gas-phase negative ion formation via e⁻ + SeCl(NCO) → Se(NCO)⁻ + Cl by ωB97M-V//ωB97X-D3(BJ) (remark: not checked against measurements) -> thermochemical threshold E_th(0 K) -0.07 eV
amorphous InGaZnO4 generated with a cooling rate of 270 K/ps, O atom (bonded to 1 In and 2 Ga; 2.93 Å from the defect) at an O vacancy holding one H (charge -1; as H on metal; the missing O was bonded to 2 In and 1 Ga; nearest metals Ga at 1.6 Å, In at 2.1 Å, In at 2.7 Å, Ga at 3.5 Å and Ga at 3.6 Å) by r²SCAN (remark: not checked against measurements; a learned potential made the glass; it may ionize in a larger cell; metals trap two of the electrons, and in HSE06 such forms are almost never as stable as charge +1; without the cell's charged background, about 0.2 eV higher per unit of positive charge; with the core hole its sign may differ) -> O 1s BE shift (initial state only) vs. mean O BE of the defect-free film 0.02 eV, defect-induced initial-state shift in the O 1s binding energy of the same atom -0.11 eV
monoclinic P21/c Hf0.5Zr0.5O2 with 12.5% cation-site Al doping and 3.12% of O sites vacant for charge compensation, σ = 0, single SQS configuration, Hf14Zr14Al4O62 by r2SCAN+rVV10 (remark: not checked against measurements) -> bulk modulus (Voigt–Reuss–Hill average) 176 GPa, isotropic aggregate shear modulus, (G_V + G_R)/2 91 GPa
electron-capture-induced dissociation of vapor-phase Ag(C2H4) into C2H4 and Ag⁻ by PBE0-D3(BJ)//ωB97X-D3(BJ) (remark: not checked against measurements) -> thermochemical threshold E_th(0 K) -1.02 eV
B3 (zinc blende) Al0.67Sc0.33N substitutionally doped with 2.08 cation% Mg and 2.08 anion% O, σ = 0, single SQS configuration, Al31Sc16MgN47O by HSE06 on r2SCAN+rVV10 geometries (remark: this method missed its lab check) -> theoretical E_gap (counting any defect levels) 3.96 eV
otherwise H-covered Ge(110), reaction Cl* + H* → HCl(g) (recombinative desorption) at two bonded surface atoms (Ge-Cl and Ge-H), 1.36 nm² cell by r2SCAN+rVV10 -> transition-state interatomic distance of the Cl–H bond made in the reaction 1.46 Å, transition-state interatomic distance of the Ge–H bond broken in the reaction 2.00 Å, transition-state interatomic distance of the Ge–Cl bond broken in the reaction 2.59 Å, lower bound on the imaginary frequency of the transition state 303 cm⁻¹
gaseous SiPhCl2, name: dichloro(phenyl)silicon by ωB97X-D3(BJ) -> zero-point energy 2.604 eV
Cu3Au-type Cu3Pd, r2SCAN lattice parameters and atomic positions by LAK + Boltzmann transport with a constant mean free path (remark: the same calculation in r2SCAN missed its lab check) -> low-field Hall coefficient R_0 at T = 295 K -0.554 ×10⁻¹⁰ m³/C
perovskite BaTiO3 with 1 Y and 1 Ta both substituting for Ti per 8 formula units, lowest-energy configuration found, zero stress, space group Cm, pseudocubic axes with a ≤ b ≤ c by GGA-PBEsol (remark: the same calculation in r2SCAN+rVV10 missed its lab check; the cell is polar, so this may be a frozen ferroelectric's response) -> frequency of the a-polarised soft phonon 130 cm⁻¹, soft-mode frequency ω_s in the b direction 130 cm⁻¹, frequency of the soft mode polarized along c 149 cm⁻¹, soft-mode fraction of the ionic dielectric tensor component ε_ion,aa 0.14, soft-mode fraction of the ionic dielectric constant along b 0.14, Δε_soft/ε_ion along c 0.38
Cd3In (space group Pm-3m), r2SCAN structure by HSE (remark: the lattice has imaginary phonons at 295 K in one or more functionals) -> ρ₀λ figure of merit in the constant-mean-free-path approximation 8.44 ×10⁻¹⁶ Ω m²
hydroxyl-covered (0001) face of alpha-Al2O3 with 15.3 bridged OH groups/nm², band of the O-H stretch of OH bonded to two Al (the lower in wavenumber of 2 such; 7 modes per cell), 1.4 nm² surface cell by rev-vdW-DF2 -> average bond length for the stretching mode 0.972 Å
cobalt monosilicide (CoSi) (space group P213), free-standing (100) nanofilm (thickness 1.1 nm), thickness 20 atomic layers, two mixed Co/Si surfaces, each cut 0.87 Å above the underlying Co/Si layer by RPBE on rescaled r2SCAN geometries (remark: functionals differ widely on its moments) -> maximum atomic magnetic moment 0.24 μB, minimum local magnetic moment (negative if antiparallel to the largest) -0.02 μB, net total of the atom-resolved magnetic moments (20-atom cell) 1.04 μB